Simulation summary

DFT-PBEsol run on phi-AgIn2 (space group I4/mcm, tetragonal), (101) facet, 4.5 Å film finished: electron work function = 4.13 eV